Bi2Sb2Te3Se3, 2D sheet by PBE => energy of mixing from BiSbTe3 and BiSbSe3 as such sheets 14.61 meV/atom